Relaxed structures from a DFT study of an ordered monolayer of the carboxylic acid C7HF5O2 (R-COOH → RCOO* + H*, R = pentafluorophenyl, H* on a surface anion) on bare α-Al2O3(0001)

They can include metastable forms, forms that only their symmetry keeps from distorting, and reference structures, such as a clean host or a free molecule. Many lattices were held, and may come from another functional. Learned potentials proposed many of the starting structures, and made any amorphous part.

A slab (24 Al, 14 C, 10 F, 2 H and 40 O atoms), relaxed in rev-vdW-DF2 with the first 15 atoms held:
90
Lattice="1.7966 12.4468 0 -4.4914 1.5559 0 0 0 36" pbc="T T F"
Al -4.49 1.556 1
Al -0.897 4.668 1
Al -1.796 9.335 1
O -1.574 0.59 1.137
O -3.192 2.625 1.137
O -0.621 3.009 1.137
O -2.472 5.258 1.137
O 0.401 5.737 1.137
O -1.519 7.677 1.137
O 1.121 8.369 1.137
O -0.498 10.404 1.137
O -2.417 12.344 1.137
Al -3.592 4.149 2.002
Al 0.001 7.261 2.002
Al -0.897 11.929 2.002
Al -1.795 2.07 2.315
Al -2.694 6.74 2.292
Al 0.898 9.86 2.296
O -0.21 1.62 3.321
O -2.195 3.667 3.321
O -3.864 5.604 3.317
O -1.116 6.276 3.286
O -3.099 8.326 3.281
O -0.295 8.711 3.269
O -2.018 10.973 3.287
O 0.508 11.456 3.306
O -1.179 13.382 3.312
Al -1.808 9.349 4.145
Al -0.895 4.664 4.201
Al -2.688 13.999 4.219
Al -0.01 7.275 4.598
Al -3.578 4.132 4.662
Al -0.897 11.928 4.65
O -1.537 7.845 5.447
O -3.185 9.794 5.434
O -0.661 10.266 5.445
O -1.405 0.489 5.546
O -0.6 3.242 5.506
O -2.261 5.179 5.548
O 0.147 5.663 5.525
O -3.359 2.492 5.558
O -2.411 12.574 5.551
Al -2.788 6.775 6.323
Al -1.736 2.109 6.477
Al 0.894 9.829 6.462
Al -1.757 9.272 6.7
Al -0.86 4.668 6.88
Al 1.736 12.422 6.853
O -2.223 10.787 7.522
O -3.752 5.773 7.633
O -2.835 8.123 7.599
O -0.265 8.875 7.6
O -0.379 1.537 7.687
O -2.026 3.551 7.663
O 0.61 11.31 7.733
O -1.217 13.453 7.902
Al -3.585 4.139 8.236
O -0.979 6.204 8.151
Al 0.377 7.461 8.334
Al -0.987 11.668 8.308
H -1.851 6.442 8.54
H -2.861 1.551 8.756
O 1.161 8.15 9.871
O -3.298 4.195 10.037
O -1.66 11.263 10.012
O -2.5 2.09 10.206
C -2.751 10.707 10.407
C -2.575 3.267 10.602
F -0.926 8.456 11.345
F -2.427 6.015 11.65
C 1.13 9.681 11.659
C -1.773 3.693 11.8
C -0.148 9.265 12.092
F -0.891 1.475 12.17
F -1.452 12.59 12.228
C -1.725 5.028 12.25
C -0.98 2.773 12.517
C -2.684 12.136 12.511
C -0.959 5.416 13.347
C -0.7 9.691 13.295
C -0.221 3.149 13.623
F -1.935 9.293 13.664
C 1.27 11.007 13.722
F -0.944 6.703 13.753
C -0.206 4.475 14.041
C 0.012 10.562 14.117
F -3.964 3.793 14.279
F -2.523 13.391 14.518
F 0.542 4.847 15.093
F -0.526 10.986 15.27

A slab (24 Al, 14 C, 10 F, 2 H and 40 O atoms), relaxed in rev-vdW-DF2 with the first 15 atoms held:
90
Lattice="2.6948 7.7793 0 -5.3896 6.2234 0 0 0 36" pbc="T T F"
Al -0.897 4.668 1
Al -5.389 6.224 1
Al -1.796 9.335 1
O -0.621 3.009 1.137
O -2.472 5.258 1.137
O 0.401 5.737 1.137
O -4.091 7.293 1.137
O -1.519 7.677 1.137
O 1.121 8.369 1.137
O -3.37 9.925 1.137
O -0.498 10.404 1.137
O -2.417 12.344 1.137
Al 0.899 2.594 2.002
Al -3.592 4.149 2.002
Al 0.001 7.261 2.002
Al -1.792 2.072 2.301
Al 1.794 5.187 2.3
Al -2.691 6.744 2.301
O -0.217 1.629 3.282
O -2.194 3.676 3.302
O 0.625 4.051 3.297
O -3.886 5.595 3.302
O -1.118 6.281 3.312
O 1.414 6.777 3.322
O -3.092 8.333 3.288
O -0.284 8.73 3.325
O -2.001 10.947 3.299
Al 0 0.041 4.211
Al -0.878 4.655 4.209
Al -1.826 9.319 4.2
Al -3.59 4.148 4.529
Al 0.017 7.267 4.659
Al -4.487 8.822 4.654
O -0.62 3.216 5.481
O 0.187 5.629 5.525
O -4.272 7.178 5.469
O -1.518 7.884 5.498
O 1.341 8.253 5.504
O -3.156 9.824 5.497
O -2.342 5.126 5.575
O -0.68 10.413 5.642
O -2.334 12.47 5.599
Al 1.748 5.165 6.517
Al -2.739 6.79 6.501
Al -1.72 2.045 6.605
Al -0.821 4.608 6.829
Al -1.774 9.252 6.825
Al -5.378 6.228 6.865
Al -3.527 4.141 7.163
O 0.689 4.175 7.649
O -3.814 5.781 7.632
O -0.236 8.855 7.634
O -0.335 1.526 7.713
O -1.984 3.559 7.674
O 1.567 6.643 7.655
O -2.93 8.214 7.673
O -2.15 10.847 7.731
O -1.235 6.191 7.77
Al 0.126 7.316 8.336
Al -4.462 8.786 8.314
H -1.712 5.991 8.679
H -2.471 10.803 8.733
O -0.106 7.313 10.103
O -4.383 9.01 10.096
O -2.924 10.747 10.145
O -1.961 6.031 10.232
C -1.139 6.818 10.741
C -3.801 10.023 10.666
F -1.096 3.286 11.639
C 1.123 4.109 12.053
C -1.3 7.293 12.147
F -3.631 6.704 12.186
F 1.011 7.926 12.382
C -0.201 3.858 12.46
F -2.119 11.18 12.697
C -2.553 7.227 12.79
C -0.24 7.868 12.877
C -3.415 10.957 12.982
C -0.663 4.245 13.718
F -1.951 4.048 14.062
C -2.745 7.74 14.071
C 1.531 5.103 14.25
C -0.417 8.365 14.166
C 0.205 4.867 14.613
F -3.966 7.704 14.642
C -1.677 8.311 14.761
F 0.624 8.88 14.845
F -3.017 11.91 15.125
F -0.238 5.251 15.823
F -1.862 8.805 15.995

A slab (24 Al, 14 C, 10 F, 2 H and 40 O atoms), relaxed in rev-vdW-DF2 with the first 15 atoms held:
90
Lattice="2.6948 7.7793 0 -5.3896 6.2234 0 0 0 36" pbc="T T F"
Al -0.897 4.668 1
Al -5.389 6.224 1
Al -1.796 9.335 1
O -0.621 3.009 1.137
O -2.472 5.258 1.137
O 0.401 5.737 1.137
O -4.091 7.293 1.137
O -1.519 7.677 1.137
O 1.121 8.369 1.137
O -3.37 9.925 1.137
O -0.498 10.404 1.137
O -2.417 12.344 1.137
Al 0.899 2.594 2.002
Al -3.592 4.149 2.002
Al 0.001 7.261 2.002
Al -1.795 2.072 2.297
Al -2.695 6.743 2.301
Al -3.591 11.41 2.304
O -0.212 1.621 3.291
O -2.198 3.654 3.288
O 0.623 4.042 3.296
O -3.884 5.604 3.301
O -1.116 6.293 3.281
O 1.404 6.786 3.3
O -3.091 8.339 3.318
O -0.278 8.719 3.312
O -2.009 10.953 3.313
Al 0 0.016 4.185
Al -0.911 4.666 4.154
Al -1.792 9.332 4.217
Al -0.004 7.258 4.632
Al -4.462 8.823 4.644
Al -0.904 11.927 4.635
O -2.289 5.13 5.449
O 0.225 5.605 5.443
O -0.609 3.182 5.479
O -4.296 7.196 5.539
O -1.511 7.902 5.501
O 1.321 8.26 5.519
O -2.427 12.525 5.523
O -3.146 9.848 5.558
O -0.694 10.301 5.56
Al 1.74 5.208 6.442
Al 0.881 9.847 6.418
Al -2.692 6.745 6.477
Al -0.858 4.615 6.717
Al -2.69 13.917 6.794
Al -1.708 9.315 6.864
O -1.313 6.133 7.518
O -1.934 3.485 7.628
O 0.691 4.222 7.631
O -3.863 5.812 7.645
O 1.536 6.642 7.689
O -2.882 8.257 7.696
O -0.173 8.793 7.736
O -0.344 1.512 7.799
O -1.913 10.923 8.007
Al -0.081 7.092 8.232
Al -3.222 4.383 8.34
Al -4.387 8.868 8.275
H -1.054 1.42 8.479
H -2.375 10.647 8.854
O -2.351 5.037 9.869
O -0.537 6.454 9.957
O -4.454 8.745 10.073
C -1.28 5.501 10.388
O -2.61 9.992 10.438
C -3.407 9.102 10.776
F -2.005 2.814 11.186
F -4.608 6.49 11.356
C -0.863 4.877 11.68
C -1.272 3.571 12.023
C -3.196 8.324 12.04
C -3.776 7.056 12.251
F 0.384 6.808 12.394
C -0.033 5.545 12.603
F -1.777 10.022 12.971
C -2.341 8.803 13.052
C -0.888 2.972 13.219
C -3.501 6.303 13.391
F -1.257 1.706 13.498
F -4.042 5.079 13.545
C 0.353 4.957 13.806
C -0.077 3.667 14.114
C -2.066 8.065 14.2
C -2.644 6.807 14.367
F 1.124 5.633 14.677
F -1.249 8.556 15.15
F 0.312 3.084 15.26
F -2.367 6.077 15.462

A slab (16 Al, 7 C, 5 F, 1 H and 26 O atoms), relaxed in rev-vdW-DF2 with the first 10 atoms held:
55
Lattice="2.6948 7.7793 0 -4.4914 1.5559 0 0 0 36" pbc="T T F"
Al -4.49 1.556 1
Al -0.897 4.668 1
O -1.574 0.59 1.137
O -3.192 2.625 1.137
O -0.621 3.009 1.137
O -2.472 5.258 1.137
O 0.401 5.737 1.137
O -1.519 7.677 1.137
Al -3.592 4.149 2.002
Al 0.001 7.261 2.002
Al -1.795 2.073 2.303
Al -2.693 6.744 2.299
O -0.211 1.622 3.3
O -2.192 3.668 3.303
O 0.618 4.045 3.304
O -1.115 6.288 3.292
O 1.399 6.779 3.301
O -0.284 8.715 3.298
Al 0 0.002 4.198
Al -0.899 4.67 4.175
Al -3.589 4.137 4.635
Al 0.009 7.274 4.63
O -1.377 0.483 5.5
O -3.361 2.514 5.524
O -0.618 3.205 5.518
O -2.284 5.16 5.517
O 0.193 5.631 5.507
O -1.513 7.873 5.498
Al 1.767 5.218 6.432
Al -1.794 2.044 6.534
Al -0.877 4.623 6.756
Al -1.771 9.311 6.802
O 1.581 6.643 7.633
O -2.952 1.104 7.694
O -0.395 1.499 7.703
O -2.016 3.586 7.704
O 0.66 4.243 7.675
O -1.239 6.223 7.71
Al 0.882 2.575 8.037
Al 0.136 7.314 8.281
H -1.705 5.972 8.57
O 0.107 6.836 10.047
O -1.585 5.335 10.108
F 0.104 2.952 10.2
C -0.477 5.762 10.487
C 0.499 3.598 11.351
C 0.276 4.966 11.517
F -3.012 3.099 12.028
C -3.282 4.394 12.27
C 0.798 5.557 12.672
F 0.577 6.865 12.92
C -2.77 5.013 13.409
C 1.509 4.82 13.617
F -2.049 4.3 14.293
F -2.509 6.964 14.73

A slab (16 Al, 7 C, 5 F, 1 H and 26 O atoms), relaxed in rev-vdW-DF2 with the first 10 atoms held:
55
Lattice="2.6948 7.7793 0 -4.4914 1.5559 0 0 0 36" pbc="T T F"
Al -4.49 1.556 1
Al -0.897 4.668 1
O -1.574 0.59 1.137
O -3.192 2.625 1.137
O -0.621 3.009 1.137
O -2.472 5.258 1.137
O 0.401 5.737 1.137
O -1.519 7.677 1.137
Al -3.592 4.149 2.002
Al 0.001 7.261 2.002
Al -1.793 2.075 2.3
Al -2.694 6.742 2.302
O -0.219 1.615 3.296
O -2.196 3.663 3.294
O 0.609 4.048 3.291
O -1.108 6.294 3.293
O 1.404 6.783 3.309
O -0.277 8.711 3.311
Al -4.489 1.555 4.194
Al -0.904 4.674 4.185
Al -3.587 4.159 4.629
Al 0.005 7.252 4.634
O -3.42 2.515 5.506
O -0.619 3.198 5.488
O -2.271 5.149 5.461
O 0.241 5.628 5.514
O -1.508 7.882 5.531
O -1.386 0.495 5.553
Al -1.849 2.122 6.403
Al -2.687 6.694 6.508
Al -0.878 4.607 6.783
Al -1.761 9.313 6.816
O -2.075 3.528 7.581
O -1.298 6.139 7.642
O -2.887 1.11 7.681
O 0.65 4.222 7.673
O 1.615 6.68 7.737
O -0.245 1.544 7.855
Al -0.005 7.199 7.938
H -0.961 1.549 8.529
Al -3.391 4.291 8.477
O -0.512 3.039 9.855
F -0.422 7.034 9.988
O -2.239 4.512 10.053
C -1.046 4.101 10.27
C 0.238 6.257 10.936
C -0.128 4.933 11.162
F -1.1 0.397 11.293
C 1.272 6.906 11.598
C 0.59 4.278 12.175
F 0.306 3.002 12.494
C 1.976 6.213 12.58
C 1.618 4.899 12.88
F -1.495 8.36 13.227
F -2.196 5.783 13.832

A slab (16 Al, 7 C, 5 F, 1 H and 26 O atoms), relaxed in rev-vdW-DF2 with the first 10 atoms held:
55
Lattice="2.6948 7.7793 0 -4.4914 1.5559 0 0 0 36" pbc="T T F"
Al -4.49 1.556 1
Al -0.897 4.668 1
O -1.574 0.59 1.137
O -3.192 2.625 1.137
O -0.621 3.009 1.137
O -2.472 5.258 1.137
O 0.401 5.737 1.137
O -1.519 7.677 1.137
Al -3.592 4.149 2.002
Al 0.001 7.261 2.002
Al -1.796 2.075 2.302
Al -2.694 6.741 2.3
O -0.221 1.623 3.303
O -2.195 3.669 3.3
O 0.613 4.047 3.299
O -1.111 6.287 3.3
O 1.405 6.779 3.306
O -0.283 8.709 3.294
Al -4.481 1.561 4.197
Al -0.9 4.663 4.184
Al 0.889 2.585 4.643
Al 0.01 7.261 4.613
O -3.377 2.508 5.496
O -0.619 3.235 5.526
O -2.306 5.167 5.499
O 0.213 5.627 5.525
O -1.504 7.88 5.51
O 1.289 8.26 5.52
Al -2.676 6.754 6.446
Al -1.802 2.089 6.538
Al -0.011 0.023 6.799
Al -0.96 4.649 6.775
O -2.995 1.155 7.705
O -0.407 1.535 7.673
O -2.064 3.568 7.661
O 0.607 4.205 7.745
O -1.311 6.176 7.684
O 1.552 6.638 7.656
Al -0.016 7.273 7.868
Al -3.598 4.023 8.306
H 0.684 4.705 8.645
O 0.937 2.727 10.088
O 0.793 4.98 10.2
C 0.993 3.862 10.725
F -2.019 3.215 11.926
C -3.158 5.319 12.177
C -2.463 4.218 12.709
F 0.295 5.87 12.679
C 0.989 4.784 13.08
C -2.143 4.132 14.062
C 1.297 4.709 14.436
F -1.457 3.068 14.534
C -2.51 5.157 14.93
F 0.907 5.688 15.276
F -2.207 5.075 16.235

A slab (40 Al, 14 C, 10 F, 2 H and 64 O atoms), relaxed in rev-vdW-DF2 with the first 25 atoms held:
130
Lattice="-9.881 7.7793 0 -2.6948 -7.7793 0 0 0 36" pbc="T T F"
Al -2.694 -7.779 1
Al -3.592 -3.111 1
Al -8.084 -1.556 1
Al -4.49 1.556 1
Al -8.982 3.112 1
O -5.887 -5.154 1.137
O -3.316 -4.77 1.137
O -7.807 -3.214 1.137
O -5.167 -2.522 1.137
O -2.294 -2.043 1.137
O -9.658 -0.966 1.137
O -6.786 -0.487 1.137
O -4.214 -0.102 1.137
O -1.574 0.59 1.137
O -11.277 1.069 1.137
O -8.705 1.453 1.137
O -6.065 2.146 1.137
O -10.557 3.702 1.137
O -7.684 4.181 1.137
O -9.604 6.121 1.137
Al -1.796 -5.186 2.002
Al -6.287 -3.63 2.002
Al -2.694 -0.518 2.002
Al -7.185 1.038 2.002
Al -8.084 5.705 2.002
Al -4.486 -5.709 2.306
Al -0.903 -2.587 2.302
Al -5.38 -1.043 2.305
Al -9.891 0.522 2.298
Al -6.283 3.632 2.299
O -2.901 -6.163 3.286
O -4.902 -4.117 3.298
O -2.072 -3.746 3.288
O -6.588 -2.154 3.315
O -3.806 -1.493 3.286
O -1.292 -0.994 3.293
O -11.058 -0.622 3.304
O -8.291 0.061 3.304
O -5.784 0.572 3.318
O -2.968 0.939 3.301
O -10.245 2.105 3.311
O -7.48 2.49 3.309
O -4.718 3.165 3.336
O -9.205 4.747 3.285
O -6.692 5.218 3.288
Al -3.586 -3.118 4.187
Al -8.123 -1.578 4.177
Al -0.014 0.009 4.213
Al -4.441 1.536 4.239
Al -9.004 3.162 4.196
Al -7.181 1.048 4.508
Al -11.677 2.589 4.639
Al -8.117 5.739 4.64
Al -6.263 -3.644 4.661
Al -2.671 -0.546 4.664
O -3.32 -4.595 5.488
O -7.805 -2.998 5.5
O -4.976 -2.622 5.458
O -2.437 -2.197 5.477
O -9.437 -1.071 5.498
O -4.2 0.124 5.491
O -1.381 0.475 5.521
O -11.453 0.954 5.477
O -10.34 3.554 5.513
O -7.89 4.085 5.454
O -9.626 6.322 5.511
O -8.588 1.582 5.626
O -5.939 2.044 5.624
O -3.414 2.52 5.595
O -6.963 -0.444 5.65
Al -6.376 3.725 6.411
Al -5.308 -1.045 6.515
Al -9.962 0.498 6.47
Al -4.446 -5.756 6.586
Al -10.765 5.174 6.573
Al -3.543 -3.168 6.751
Al -8.064 -1.623 6.817
Al -0.024 -0.062 6.848
Al -4.357 1.546 6.926
Al -8.975 3.124 6.862
Al -7.096 1.063 7.086
O -3.951 -1.63 7.55
O -4.673 -4.258 7.646
O -6.533 -1.968 7.628
O -11.015 -0.487 7.614
O -7.363 2.704 7.643
O -3.031 -6.292 7.708
O -2.041 -3.592 7.681
O -8.423 -0.011 7.732
O -5.569 0.483 7.695
O -10.077 1.959 7.667
O -9.34 4.64 7.697
O -6.515 5.097 7.661
O -1.154 -1.138 7.752
O -2.885 1.026 7.754
O -4.633 3.164 8.049
Al -11.633 2.552 8.093
Al -8.069 5.679 8.246
Al -2.741 -0.64 8.289
Al -5.938 -3.386 8.393
H -5.417 3.104 8.638
H -8.779 0.06 8.672
O -5.124 -2.601 9.876
O -3.498 -1.01 10.001
O -8.004 6.027 10.017
F -11.553 2.237 10.105
C -4.686 -1.45 10.224
O -9.618 0.233 10.184
C -10.59 -0.51 10.392
F -4.408 1.434 10.386
C -2.401 -6.455 10.882
C -5.619 -0.563 10.971
C -5.462 0.837 10.975
C -11.818 0.026 11.087
F -3.984 -4.705 11.169
C -3.587 -5.964 11.41
C -6.401 1.687 11.549
F -6.236 3.023 11.475
C -6.76 -1.064 11.63
F -7.007 -2.388 11.703
C -9.936 6.986 11.888
C -1.669 0.973 12.205
C -7.512 1.154 12.199
F -9.576 5.724 12.179
C -7.678 -0.228 12.255
C -1.249 -0.334 12.441
F -2.807 1.425 12.757
F -8.42 1.963 12.763
F -8.751 -0.746 12.887
F -1.999 -1.142 13.211

A slab (40 Al, 14 C, 10 F, 2 H and 64 O atoms), relaxed in rev-vdW-DF2 with the first 25 atoms held:
130
Lattice="-9.881 7.7793 0 -2.6948 -7.7793 0 0 0 36" pbc="T T F"
Al -2.694 -7.779 1
Al -3.592 -3.111 1
Al -8.084 -1.556 1
Al -4.49 1.556 1
Al -8.982 3.112 1
O -5.887 -5.154 1.137
O -3.316 -4.77 1.137
O -7.807 -3.214 1.137
O -5.167 -2.522 1.137
O -2.294 -2.043 1.137
O -9.658 -0.966 1.137
O -6.786 -0.487 1.137
O -4.214 -0.102 1.137
O -1.574 0.59 1.137
O -11.277 1.069 1.137
O -8.705 1.453 1.137
O -6.065 2.146 1.137
O -10.557 3.702 1.137
O -7.684 4.181 1.137
O -9.604 6.121 1.137
Al -1.796 -5.186 2.002
Al -6.287 -3.63 2.002
Al -2.694 -0.518 2.002
Al -7.185 1.038 2.002
Al -8.084 5.705 2.002
Al -4.486 -5.705 2.302
Al -0.901 -2.591 2.305
Al -5.385 -1.044 2.301
Al -9.887 0.518 2.302
Al -6.285 3.636 2.298
O -2.901 -6.162 3.3
O -4.893 -4.107 3.298
O -2.075 -3.741 3.302
O -6.581 -2.158 3.31
O -3.807 -1.496 3.297
O -1.295 -0.997 3.298
O -11.06 -0.618 3.296
O -8.295 0.067 3.306
O -5.782 0.566 3.303
O -2.97 0.93 3.293
O -10.249 2.1 3.326
O -7.483 2.485 3.303
O -4.722 3.165 3.311
O -9.2 4.745 3.288
O -6.691 5.221 3.292
Al -3.587 -3.116 4.207
Al -8.117 -1.561 4.21
Al -4.459 1.536 4.203
Al -8.986 3.161 4.188
Al -9.875 7.774 4.194
Al -7.187 1.039 4.524
Al -6.281 -3.619 4.628
Al -2.683 -0.538 4.634
Al -11.669 2.575 4.656
Al -8.089 5.714 4.66
O -3.324 -4.581 5.503
O -7.804 -2.98 5.473
O -4.978 -2.633 5.507
O -2.468 -2.159 5.523
O -9.475 -1.065 5.495
O -4.201 0.099 5.507
O -1.389 0.49 5.519
O -11.461 0.953 5.54
O -3.405 2.51 5.49
O -10.347 3.574 5.488
O -7.868 4.042 5.491
O -9.623 6.321 5.494
O -6.963 -0.499 5.588
O -5.973 2.008 5.581
O -8.569 1.6 5.688
Al -4.523 -5.691 6.449
Al -6.261 3.689 6.455
Al -5.366 -1.08 6.558
Al -9.923 0.478 6.635
Al -10.774 5.17 6.551
Al -3.577 -3.16 6.821
Al -8.135 -1.593 6.85
Al -4.48 1.537 6.84
Al -9.037 3.146 6.817
Al -9.86 7.734 6.778
Al -7.204 0.944 7.14
O -4.897 3.095 7.628
O -6.597 5.079 7.616
O -3.067 -6.232 7.723
O -4.736 -4.256 7.672
O -2.055 -3.574 7.671
O -6.576 -2.026 7.652
O -3.991 -1.632 7.71
O -1.125 -1.096 7.696
O -11.091 -0.457 7.715
O -8.493 -0.065 7.712
O -5.624 0.428 7.657
O -2.938 1.121 7.682
O -10.125 2.017 7.681
O -7.447 2.642 7.743
O -9.366 4.657 7.676
Al -2.709 -0.549 7.951
Al -6.295 -3.659 8.084
Al -11.592 2.645 8.325
Al -8.108 5.702 8.279
H -3.554 -6.424 8.62
H -7.187 2.922 8.668
F -6.502 -3.467 10.046
O -7.766 5.511 10.033
O -3.79 -6.663 10.125
O -1.908 -5.41 10.095
O -6.47 3.667 10.254
C -6.665 4.882 10.364
C -6.906 -2.234 10.609
F -4.593 -1.677 10.606
C -2.776 -6.185 10.686
C -8.256 -1.968 10.833
C -5.873 -1.342 10.85
C -8.52 -0.696 11.368
C -6.184 -0.081 11.356
C -7.514 0.236 11.627
F -5.204 0.797 11.607
F -9.774 -0.322 11.688
F -0.843 -0.883 11.906
C -2.482 -6.516 12.108
F -7.825 1.429 12.161
F -11.25 3.345 12.526
C -0.179 0.024 12.646
C -11.634 2.125 12.944
C -9.731 7.434 13.948
C -11.31 1.774 14.252
F -10.099 6.231 14.43
C -11.702 0.533 14.752
F -10.625 2.626 15.04
F -11.388 0.189 16.013

A slab (40 Al, 14 C, 10 F, 2 H and 64 O atoms), relaxed in rev-vdW-DF2 with the first 25 atoms held:
130
Lattice="-9.881 7.7793 0 -2.6948 -7.7793 0 0 0 36" pbc="T T F"
Al -2.694 -7.779 1
Al -3.592 -3.111 1
Al -8.084 -1.556 1
Al -4.49 1.556 1
Al -8.982 3.112 1
O -5.887 -5.154 1.137
O -3.316 -4.77 1.137
O -7.807 -3.214 1.137
O -5.167 -2.522 1.137
O -2.294 -2.043 1.137
O -9.658 -0.966 1.137
O -6.786 -0.487 1.137
O -4.214 -0.102 1.137
O -1.574 0.59 1.137
O -11.277 1.069 1.137
O -8.705 1.453 1.137
O -6.065 2.146 1.137
O -10.557 3.702 1.137
O -7.684 4.181 1.137
O -9.604 6.121 1.137
Al -1.796 -5.186 2.002
Al -6.287 -3.63 2.002
Al -2.694 -0.518 2.002
Al -7.185 1.038 2.002
Al -8.084 5.705 2.002
Al -4.486 -5.71 2.304
Al -0.906 -2.585 2.304
Al -5.379 -1.045 2.303
Al -9.894 0.521 2.301
Al -6.279 3.634 2.301
O -2.899 -6.166 3.284
O -4.904 -4.117 3.288
O -2.073 -3.749 3.286
O -6.593 -2.151 3.305
O -3.808 -1.497 3.281
O -1.29 -1 3.293
O -11.056 -0.624 3.309
O -8.297 0.07 3.313
O -5.788 0.579 3.315
O -2.964 0.93 3.289
O -10.237 2.106 3.317
O -7.486 2.495 3.313
O -4.728 3.159 3.337
O -9.199 4.752 3.296
O -6.697 5.216 3.298
Al -3.594 -3.121 4.188
Al -8.121 -1.574 4.182
Al -0.011 0 4.212
Al -4.424 1.522 4.235
Al -8.996 3.177 4.184
Al -7.18 1.061 4.497
Al -1.81 -5.189 4.633
Al -6.271 -3.651 4.654
Al -2.684 -0.552 4.668
Al -8.105 5.717 4.671
O -4.988 -2.628 5.447
O -3.329 -4.595 5.482
O -7.811 -2.971 5.48
O -2.444 -2.201 5.47
O -9.451 -1.059 5.514
O -4.22 0.117 5.477
O -1.388 0.469 5.518
O -11.459 0.961 5.477
O -3.416 2.494 5.539
O -10.342 3.564 5.496
O -7.857 4.05 5.525
O -9.626 6.316 5.526
O -6.984 -0.441 5.636
O -8.564 1.586 5.699
O -6.01 2.023 5.665
Al -5.318 -1.054 6.514
Al -9.984 0.511 6.489
Al -6.208 3.705 6.523
Al -4.482 -5.756 6.573
Al -0.922 -2.584 6.58
Al -3.581 -3.176 6.76
Al -8.105 -1.622 6.822
Al -0.056 -0.046 6.847
Al -9.036 3.161 6.806
Al -7.105 0.99 7.014
Al -4.396 1.584 6.966
O -3.954 -1.622 7.52
O -4.721 -4.265 7.625
O -6.565 -1.968 7.604
O -11.049 -0.45 7.626
O -3.059 -6.278 7.703
O -2.064 -3.588 7.675
O -8.451 -0.012 7.742
O -5.599 0.458 7.69
O -10.096 1.989 7.665
O -7.433 2.64 7.748
O -9.362 4.636 7.717
O -6.576 5.108 7.684
O -1.174 -1.128 7.76
O -2.914 1.028 7.759
O -4.791 3.193 7.758
Al -11.662 2.56 8.101
Al -8.121 5.722 8.245
Al -6.128 -3.504 8.268
Al -2.774 -0.642 8.301
H -8.793 0.048 8.687
H -7.177 2.881 8.658
O -5.196 -2.663 9.777
O -3.543 -1.095 9.98
O -8.071 6.043 10.02
F -11.573 2.266 10.105
C -4.749 -1.54 10.159
O -9.678 0.244 10.181
F -4.496 1.36 10.286
C -10.656 -0.492 10.39
C -2.445 -6.417 10.874
C -5.679 -0.641 10.909
C -5.541 0.759 10.883
C -11.888 0.053 11.069
F -3.991 -4.638 11.16
F -6.369 2.945 11.325
C -3.628 -5.908 11.386
C -6.494 1.603 11.448
C -6.798 -1.147 11.599
F -7.015 -2.474 11.706
C -10.043 7.016 11.836
C -1.747 1.031 12.148
C -7.585 1.068 12.127
F -9.718 5.741 12.11
C -7.725 -0.315 12.219
C -1.359 -0.288 12.369
F -2.888 1.499 12.676
F -8.505 1.876 12.673
F -8.784 -0.836 12.872
F -2.141 -1.093 13.109
